HSE06 run on CuIn2 (space group #225) finished: density of states within about 0.4 eV of the Fermi level = 0.291 states/eV per atom